Simulation summary

Compound; Space group; Functional; Result
SrSc2F8; C2/m; DFT-r2SCAN; "root-mean-square displacement of Sr along one axis at 298 K 0.092 Å; root-mean-square displacement of Sc along one axis at 298 K 0.072 Å; root-mean-square displacement of F along one axis at 298 K 0.098 Å"
AlSiO3; P-31m; DFT-r2SCAN; "root-mean-square displacement of Al along one axis at 298 K 0.059 Å; root-mean-square displacement of Si along one axis at 298 K 0.054 Å; root-mean-square displacement of O along one axis at 298 K 0.064 Å"
scheelite-type calcium chromate(VI); -; DFT-r2SCAN; "root-mean-square displacement of Ca along one axis at 298 K 0.091 Å; root-mean-square displacement of Cr along one axis at 298 K 0.076 Å; root-mean-square displacement of O along one axis at 298 K 0.100 Å"
AlTiO3; P1; r2SCAN+U; "root-mean-square displacement of Al along one axis at 298 K 0.059 Å; root-mean-square displacement of Ti along one axis at 298 K 0.058 Å; root-mean-square displacement of O along one axis at 298 K 0.065 Å"
ZnNi2F6; P42/mnm; r2SCAN+U; "root-mean-square displacement of Zn along one axis at 298 K 0.080 Å; root-mean-square displacement of Ni along one axis at 298 K 0.074 Å; root-mean-square displacement of F along one axis at 298 K 0.099 Å"
MgAl2TeO6; C2/c; DFT-r2SCAN; "root-mean-square displacement of Mg along one axis at 298 K 0.080 Å; root-mean-square displacement of Al along one axis at 298 K 0.067 Å; root-mean-square displacement of Te along one axis at 298 K 0.064 Å; root-mean-square displacement of O along one axis at 298 K 0.080 Å"
Sr2NiSbO6; I4/m; r2SCAN+U; "root-mean-square displacement of Sr along one axis at 298 K 0.079 Å; root-mean-square displacement of Ni along one axis at 298 K 0.059 Å; root-mean-square displacement of Sb along one axis at 298 K 0.053 Å; root-mean-square displacement of O along one axis at 298 K 0.089 Å"
Li2In2SiS6; Cc; DFT-r2SCAN; "root-mean-square displacement of Li along one axis at 298 K 0.171 Å; root-mean-square displacement of In along one axis at 298 K 0.117 Å; root-mean-square displacement of Si along one axis at 298 K 0.099 Å; root-mean-square displacement of S along one axis at 298 K 0.121 Å"
Ge2P2S6; Pc; r2SCAN+rVV10; "root-mean-square displacement of Ge along one axis at 298 K 0.140 Å; root-mean-square displacement of P along one axis at 298 K 0.114 Å; root-mean-square displacement of S along one axis at 298 K 0.138 Å"
BaAg5; P6/mmm; DFT-r2SCAN; "root-mean-square displacement of Ba along one axis at 298 K 0.128 Å; root-mean-square displacement of Ag along one axis at 298 K 0.117 Å"
Nd3UO6Cl3; P63/m; DFT-r2SCAN; "root-mean-square displacement of Nd along one axis at 298 K 0.080 Å; root-mean-square displacement of U along one axis at 298 K 0.068 Å; root-mean-square displacement of O along one axis at 298 K 0.087 Å; root-mean-square displacement of Cl along one axis at 298 K 0.104 Å"
strontium metagermanate (SrGeO3); C2/c; DFT-r2SCAN; "root-mean-square displacement of Sr along one axis at 298 K 0.104 Å; root-mean-square displacement of Ge along one axis at 298 K 0.082 Å; root-mean-square displacement of O along one axis at 298 K 0.110 Å"